* MoSi2 (I4/mmm), randomly placed interstitial H atoms, 5.8 per 100 lattice sites: DFT-PBEsol RMS atomic displacement from lattice sites 0.06 Å, largest principal strain against the perfect crystal at equal volume (in any cell, uncertain by up to 2 points) 0.2 %, average number of Si neighbors per interstitial atom 2, average number of Mo neighbors per interstitial atom 2
* Ni5Al3 (No. 65), atomic site-swapping disorder, long-range order parameter S = 0.76, with 1 fully ordered and 0 fully disordered: DFT-PBEsol (remark: a cell changed shape, which a film might not allow) RMS atomic displacement from lattice sites 0.14 Å, largest principal strain against the perfect crystal at equal volume (in any cell, uncertain by up to 2 points) 3.9 %
* Ni2Al3 (No. 164), random distribution of Al on the Ni sublattice, defect-to-lattice-site ratio 12.0:100, corresponding to 30% of the nickel positions: DFT-PBEsol (remark: many defects may have changed form on relaxing) RMS atomic displacement from lattice sites 0.34 Å, largest principal strain against the perfect crystal at equal volume (in any cell, uncertain by up to 2 points) 0.7 %
* HfSi2 (No. 63), random distribution of Si on the Hf sublattice, defect-to-lattice-site ratio 5.9:100, corresponding to 18% of the hafnium positions: DFT-PBEsol (remark: many defects may have changed form on relaxing) RMS atomic displacement from lattice sites 0.24 Å, largest principal strain against the perfect crystal at equal volume (in any cell, uncertain by up to 2 points) 0.7 %
* IrSi (No. 62), O atoms dispersed at random in the lattice interstices, concentration of 6.0 per 100 host sites: DFT-PBEsol (remark: part may come from the host's own distortion) RMS atomic displacement from lattice sites 0.22 Å, largest principal strain against the perfect crystal at equal volume (in any cell, uncertain by up to 2 points) 2.2 %, average number of Si neighbors per interstitial atom 1.5, average number of Ir neighbors per interstitial atom 3
* HfSi (No. 62), randomly distributed Si vacancies, defect-to-lattice-site ratio 6.2:100, corresponding to 12% of the silicon positions: DFT-PBEsol RMS atomic displacement from lattice sites 0.06 Å, largest principal strain against the perfect crystal at equal volume (in any cell, uncertain by up to 2 points) 1.1 %
* Mo (No. 229), random distribution of Al on the Mo sublattice, concentration of 12.0 per 100 host sites: DFT-PBEsol RMS atomic displacement from lattice sites 0.05 Å, largest principal strain against the perfect crystal at equal volume (in any cell, uncertain by up to 2 points) 0.1 %
* NiAl (No. 221), atomic site-swapping disorder, long-range order parameter S = 0.91, with 1 fully ordered and 0 fully disordered: DFT-PBEsol RMS atomic displacement from lattice sites 0.09 Å, largest principal strain against the perfect crystal at equal volume (in any cell, uncertain by up to 2 points) 0.5 %
* NiSi (No. 62), random distribution of Ge on the Si sublattice, defect-to-lattice-site ratio 3.1:100, corresponding to 6% of the silicon positions: DFT-PBEsol RMS atomic displacement from lattice sites 0.03 Å, largest principal strain against the perfect crystal at equal volume (in any cell, uncertain by up to 2 points) 1.0 %
* WSi2 (No. 139), random distribution of C on the Si sublattice, defect-to-lattice-site ratio 3.2:100, corresponding to 5% of the silicon positions: DFT-PBEsol (remark: many defects may have changed form on relaxing) RMS atomic displacement from lattice sites 0.13 Å, largest principal strain against the perfect crystal at equal volume (in any cell, uncertain by up to 2 points) 0.9 %
* Al2Ca (No. 227), atomic site-swapping disorder, long-range order parameter S = 0.76, with 1 fully ordered and 0 fully disordered: DFT-PBEsol RMS atomic displacement from lattice sites 0.30 Å, largest principal strain against the perfect crystal at equal volume (in any cell, uncertain by up to 2 points) 1.2 %
* W (Im-3m), randomly placed interstitial B atoms, 3.0 per 100 lattice sites: DFT-PBEsol RMS atomic displacement from lattice sites 0.11 Å, largest principal strain against the perfect crystal at equal volume (in any cell, uncertain by up to 2 points) 0.6 %, average number of W neighbors per interstitial atom 6
* Al3Nb (I4/mmm), randomly placed Al vacancies, D022 structure, 12.0 per 100 lattice sites, or 16% of the Al sites: DFT-PBEsol (remark: the lattice partly rebuilt itself on relaxing; a cell changed shape, which a film might not allow; not fully relaxed) RMS atomic displacement from lattice sites 0.49 Å, largest principal strain against the perfect crystal at equal volume (in any cell, uncertain by up to 2 points) 4.1 %
* Ta2N (No. 164), random distribution of Si on the Ta sublattice, defect-to-lattice-site ratio 3.0:100, corresponding to 5% of the tantalum positions: DFT-PBEsol (remark: many defects may have changed form on relaxing) RMS atomic displacement from lattice sites 0.12 Å, largest principal strain against the perfect crystal at equal volume (in any cell, uncertain by up to 2 points) 1.4 %
* RuAl (No. 221), random distribution of Cu on the Ru sublattice, defect-to-lattice-site ratio 6.1:100, corresponding to 12% of the ruthenium positions: DFT-PBEsol RMS atomic displacement from lattice sites 0.06 Å, largest principal strain against the perfect crystal at equal volume (in any cell, uncertain by up to 2 points) 0.5 %
* Cu (No. 225), B atoms dispersed at random in the lattice interstices, concentration of 2.9 per 100 host sites: DFT-PBEsol RMS atomic displacement from lattice sites 0.09 Å, largest principal strain against the perfect crystal at equal volume (in any cell, uncertain by up to 2 points) 0.6 %, average number of Cu neighbors per interstitial atom 6.1